## B<sub>28</sub>C<sub>3</sub> in P1
SCAN results
mass density: 2.53 g/cm^3